According to r2SCAN meta-GGA, orthorhombic GeO (No. 19) has a lattice contribution to the thermal conductivity at room temperature, maximized over direction (Boltzmann equation, r2SCAN functional) of 2.73 W/m-K.
At the r2SCAN meta-GGA level, orthorhombic BaAu2P4 (No. 70) shows a lattice contribution to the thermal conductivity at room temperature, maximized over direction (Boltzmann equation, r2SCAN functional) of 4.35 W/m-K.
According to r2SCAN+rVV10, monoclinic Zn2Sn2Sb3As (No. 5) has a lattice contribution to the thermal conductivity at room temperature, maximized over direction (Boltzmann equation, r2SCAN functional) of 11.06 W/m-K and a gain in phonon thermal conductivity at room temperature on removing isotope scattering (r2SCAN with a dispersion correction) of 1.85 %.
At the r2SCAN meta-GGA level, defect chalcopyrite ZnGa2Te4 shows a lattice contribution to the thermal conductivity at room temperature, maximized over direction (Boltzmann equation, r2SCAN functional) of 6.28 W/m-K.
At the r2SCAN+rVV10 level, orthorhombic BaY2Se4 (No. 62) shows a lattice contribution to the thermal conductivity at room temperature, maximized over direction (Boltzmann equation, r2SCAN functional) of 4.08 W/m-K.
According to r2SCAN+rVV10, cubic BeTe (No. 216) has a lattice contribution to the thermal conductivity at room temperature, maximized over direction (Boltzmann equation, r2SCAN functional) of 83.41 W/m-K.
According to r2SCAN meta-GGA, CuAlTeSe (Cc) has a lattice contribution to the thermal conductivity at room temperature, maximized over direction (Boltzmann equation, r2SCAN functional) of 7.15 W/m-K.
At the r2SCAN+rVV10 level, orthorhombic Mg2ZnS3 (No. 36) (temperature: 300) shows a lattice contribution to the thermal conductivity at room temperature, maximized over direction (Boltzmann equation, r2SCAN functional) of 15.50 W/m-K, an average lattice thermal conductivity κL at room temperature without isotope scattering (Boltzmann transport equation, r2SCAN) of 14.46 W/m-K, a 4ph scattering rate Γ_4ph normalised by the total rate for heat-carrying modes at room temperature (BTE with r2SCAN force constants) of 9.0 %, a phonon mean free path at 50% cumulative lattice thermal conductivity at room temperature (BTE, r2SCAN) of 95.0 nm, a lattice thermal conductivity along the a axis at room temperature from the Boltzmann transport equation with r2SCAN of 12.62 W/m-K and a κL along b at room temperature (r2SCAN, phonon BTE) of 13.53 W/m-K.
According to r2SCAN+rVV10, dehydroxylated pyrophyllite (Al2Si4O11) has a lattice contribution to the thermal conductivity at room temperature, maximized over direction (Boltzmann equation, r2SCAN functional) of 12.13 W/m-K and a gain in phonon thermal conductivity at room temperature on removing isotope scattering (r2SCAN with a dispersion correction) of 0.27 %.
Measurements on Sc2SiO5 (monoclinic C2/c) find a thermal conductivity of 7.5 W/(m K) (single crystal, 303 K, undoped). At the r2SCAN meta-GGA level, triclinic Sc2SiO5 (No. 2) (temperature: 300) shows a lattice contribution to the thermal conductivity at room temperature, maximized over direction (Boltzmann equation, r2SCAN functional) of 7.76 W/m-K, an average lattice thermal conductivity κL at room temperature without isotope scattering (Boltzmann transport equation, r2SCAN) of 6.52 W/m-K, a 4ph scattering rate Γ_4ph normalised by the total rate for heat-carrying modes at room temperature (BTE with r2SCAN force constants) of 3.4 %, a phonon mean free path at 50% cumulative lattice thermal conductivity at room temperature (BTE, r2SCAN) of 54.5 nm, a lattice thermal conductivity along the a axis at room temperature from the Boltzmann transport equation with r2SCAN of 5.83 W/m-K and a κL along b at room temperature (r2SCAN, phonon BTE) of 6.50 W/m-K.
According to r2SCAN meta-GGA, MgGeAs2 (I-42d) has a lattice contribution to the thermal conductivity at room temperature, maximized over direction (Boltzmann equation, r2SCAN functional) of 17.08 W/m-K and an increase in κL from natural abundance to isotopically pure at room temperature in r2SCAN of 2.3 %.
According to r2SCAN meta-GGA, tetragonal Ag2GaBS4 (No. 82) has a lattice contribution to the thermal conductivity at room temperature, maximized over direction (Boltzmann equation, r2SCAN functional) of 0.99 W/m-K, an average lattice thermal conductivity κL at room temperature without isotope scattering (Boltzmann transport equation, r2SCAN) of 0.92 W/m-K, a 4ph scattering rate Γ_4ph normalised by the total rate for heat-carrying modes at room temperature (BTE with r2SCAN force constants) of 28.6 %, a phonon mean free path at 50% cumulative lattice thermal conductivity at room temperature (BTE, r2SCAN) of 6.3 nm, a lattice thermal conductivity along the a axis at room temperature from the Boltzmann transport equation with r2SCAN of 0.99 W/m-K and a κL along b at room temperature (r2SCAN, phonon BTE) of 0.99 W/m-K.
At the r2SCAN+rVV10 level, monoclinic Ag2Ga2Te3S (No. 5) shows a lattice contribution to the thermal conductivity at room temperature, maximized over direction (Boltzmann equation, r2SCAN functional) of 0.84 W/m-K.
According to r2SCAN+rVV10, tetragonal CdIn2SiAs4 (No. 121) has a lattice contribution to the thermal conductivity at room temperature, maximized over direction (Boltzmann equation, r2SCAN functional) of 8.98 W/m-K.
At the r2SCAN+rVV10 level, SiS (Cmc21) shows a lattice contribution to the thermal conductivity at room temperature, maximized over direction (Boltzmann equation, r2SCAN functional) of 21.00 W/m-K.
At the r2SCAN meta-GGA level, monoclinic ScS2 (No. 12) shows a lattice contribution to the thermal conductivity at room temperature, maximized over direction (Boltzmann equation, r2SCAN functional) of 10.03 W/m-K.
At the r2SCAN+rVV10 level, orthorhombic ordered SnSe0.5S0.5 (No. 31) (temperature: 300) shows a lattice contribution to the thermal conductivity at room temperature, maximized over direction (Boltzmann equation, r2SCAN functional) of 2.98 W/m-K, an average lattice thermal conductivity κL at room temperature without isotope scattering (Boltzmann transport equation, r2SCAN) of 1.78 W/m-K, a 4ph scattering rate Γ_4ph normalised by the total rate for heat-carrying modes at room temperature (BTE with r2SCAN force constants) of 12.0 %, a phonon mean free path at 50% cumulative lattice thermal conductivity at room temperature (BTE, r2SCAN) of 12.9 nm, a lattice thermal conductivity along the a axis at room temperature from the Boltzmann transport equation with r2SCAN of 2.98 W/m-K and a κL along b at room temperature (r2SCAN, phonon BTE) of 0.78 W/m-K.
At the r2SCAN+rVV10 level, tetragonal Ba3Sn2 (No. 96) shows a lattice contribution to the thermal conductivity at room temperature, maximized over direction (Boltzmann equation, r2SCAN functional) of 0.85 W/m-K.
At the r2SCAN+rVV10 level, orthorhombic Zn2BeO3 (No. 44) shows a lattice contribution to the thermal conductivity at room temperature, maximized over direction (Boltzmann equation, r2SCAN functional) of 26.91 W/m-K and a gain in phonon thermal conductivity at room temperature on removing isotope scattering (r2SCAN with a dispersion correction) of 9.93 %.
At the r2SCAN+rVV10 level, rock-salt SrO (No. 225) shows a lattice contribution to the thermal conductivity at room temperature, maximized over direction (Boltzmann equation, r2SCAN functional) of 15.69 W/m-K.
According to r2SCAN meta-GGA, monoclinic Ti3GeO8 (No. 10) (temperature: 300, grain: 20) has a lattice contribution to the thermal conductivity at room temperature, maximized over direction (Boltzmann equation, r2SCAN functional) of 8.76 W/m-K, an average lattice thermal conductivity κL at room temperature without isotope scattering (Boltzmann transport equation, r2SCAN) of 5.92 W/m-K, a 4ph scattering rate Γ_4ph normalised by the total rate for heat-carrying modes at room temperature (BTE with r2SCAN force constants) of 17.4 %, a phonon mean free path at 50% cumulative lattice thermal conductivity at room temperature (BTE, r2SCAN) of 6.3 nm, a lattice thermal conductivity along the a axis at room temperature from the Boltzmann transport equation with r2SCAN of 4.09 W/m-K and a κL along b at room temperature (r2SCAN, phonon BTE) of 8.76 W/m-K.
At the r2SCAN meta-GGA level, orthorhombic Y2ZrO5 (No. 62) shows a lattice contribution to the thermal conductivity at room temperature, maximized over direction (Boltzmann equation, r2SCAN functional) of 7.64 W/m-K.
According to r2SCAN meta-GGA, LaSe2 (P21/c) has a lattice contribution to the thermal conductivity at room temperature, maximized over direction (Boltzmann equation, r2SCAN functional) of 2.32 W/m-K.
According to r2SCAN meta-GGA, tetragonal Ba3TiS5 (No. 140) has a lattice contribution to the thermal conductivity at room temperature, maximized over direction (Boltzmann equation, r2SCAN functional) of 0.68 W/m-K.